[r²SCAN+rVV10] Hf(HPO3)2 [P-3m1]: E_form = -2.4 eV atom⁻¹
[r2SCAN] Y3Ir3Ga [Cmcm]: E_form = -0.9 eV atom⁻¹